H6AlO4Br in C2/c, Te_{Br}, substituted fraction x = 1/4
functional: HSE06
theoretical max. energy gap near EF: 2.904 eV
theoretical energy of the lowest unoccupied state relative to the highest occupied state: 1.554 eV
cell spin magnetic moment: 1 μB
maximum local spin moment: 0.397 μB

HfV3C4 in R-3m, (11-20) slab, 6.0 Å thick film
functional: r2SCAN
average nearest-neighbour interatomic distance: 1.976 angstrom
extent of the slab's atomic coordinates along the surface normal: 4.770 angstrom
closest atom–atom distance: 1.908 angstrom

AsSBr in P21/m
functional: rVV10
theoretical Eg^dir: 1.304 eV

YMnPt6 in P4/mmm, H_{i}^{0}, 32-atom supercell
functional: PBEsol
average DOS within approximately ±0.4 eV of the Fermi level: 0.703 states/eV per atom
spin polarization near EF: 19.10 %
cell spin magnetic moment: 16.18 μB
maximum local spin moment: 3.822 μB

Ca5SbP2 in Fmmm, Se_{P}, substituted fraction x = 1/8
functional: PBEsol
substitution energy: -0.88 eV

HfGeSiN4 in Cm, Ta_{Hf} (6-fold site), substituted fraction x = 1/4
functional: r2SCAN
unit-cell edge length a: 9.925 angstrom
length of lattice vector b: 6.093 angstrom
unit-cell parameter c: 5.976 angstrom
average bond length at the dopant site (6 nearest neighbors): 2.091 angstrom
relative change in mean atomic volume: -2.130 %

Zr2AuB2 in Cmmm
functional: r²SCAN+SOC
average DOS within approximately ±0.2 eV of the Fermi level: 0.474 states/eV per atom

K2FeO6I in Fm-3m, Fe_{I}^{0}, 40-atom supercell, referenced to the pure elements
functional: vdW-DF-cx
remark: not the ground state; doubtful: it includes the strain energy of another functional's geometry
ΔEf: -2.76 eV

In5Al2P7 in P1, Ge substituting for In (site 2 of 5), 1 in 10
functional: LDA
theoretical max. energy gap near EF: 0.784 eV
theoretical energy of the lowest unoccupied state relative to the highest occupied state: 0.000 eV

indium bismuthide (InBi) in P4/nmm, Sn_{Bi}, substituted fraction x = 1/16
functional: PBEsol
substitution energy: 0.16 eV

BaMg8Al4 in I4/mmm, Ba_{i}^{0}, 52-atom supercell
functional: r²SCAN-L
average DOS within approximately ±0.4 eV of the Fermi level: 0.421 states/eV per atom

Cs3TaO4 in I-42m, (100) slab, 15.3 Å thick film
functional: HSE06
specific surface energy: 0.28 J/m²

Al2AsN in Cm
functional: BLYP
mixing enthalpy with respect to P63mc AlN and P63mc AlAs: 253.6 meV per atom

TaPdNiTe3 in P21/m
functional: r²SCAN+D3(BJ)
mean interlayer d-spacing: 6.877 angstrom

MoSi in P4/nmm
functional: r2SCAN
unit-cell edge length a: 3.182 angstrom
unit-cell parameter c: 5.499 angstrom

YSc5Rh3Pd3 in Imm2
functional: PBEsol
average DOS within approximately ±0.4 eV of the Fermi level: 0.601 states/eV per atom
Hill shear modulus: 37.09 GPa
Hill-averaged Young's modulus: 101.7 GPa
maximum zone-centre phonon frequency ω_max of the modelled cell: 260.4 cm⁻¹
mixing enthalpy with respect to Fm-3m Sc2RhPd and Fm-3m Y2RhPd: 15.19 meV per atom
Poisson's ratio (Voigt–Reuss–Hill average): 0.371

Y2Al in Pnma, (010) surface, 5.1 Å film
functional: BEEF-vdW
specific surface energy: 1.11 J/m²

Ti3Pd5 in P4/mmm, Cd substituting for Ti (next to 9 Pd and 5 Ti), 8.33% Cd
functional: r2SCAN
unit-cell edge length a: 3.267 angstrom
unit-cell parameter c: 11.56 angstrom
average bond length at the dopant site (14 nearest neighbors): 2.974 angstrom
relative change in mean atomic volume: 0.497 %

nickel germanide (NiGe) in P6/mmm, (10-10) slab, 14.3 Å thick film
functional: TASK
average DOS within approximately ±0.2 eV of the Fermi level: 0.556 states/eV per atom

AlB2-type zirconium diboride in P6/mmm, Rh_{Zr}, substituted fraction x = 1/8
functional: r2SCAN
unit-cell edge length a: 3.150 angstrom
unit-cell parameter c: 3.531 angstrom
average bond length at the dopant site (12 nearest neighbors): 2.537 angstrom
relative change in mean atomic volume: -1.621 %

Hf2Pt3S7Se3 in Cm, sheet, 2 monolayers
functional: r²SCAN+D3(BJ)
remark: doubtful
E_vac − E_VBM: 5.68 eV

Ga7P3As4 in R3, Hg_{Ga} (site 3 of 3), substituted fraction x = 1/14
functional: PBEsol+D3(BJ)
substitution energy: 1.70 eV

Al2Cu, (010) film, parent-cubic {110} orientation, with a thickness of about 8 Å
functional: PBEsol
electron work function: 4.28 eV

CsCu2Cl2I in P21/m, Cl_{i}^{0}, 24-atom supercell, referenced to the pure elements
functional: LDA
remark: doubtful: it includes the strain energy of another functional's geometry
ΔEf: -0.91 eV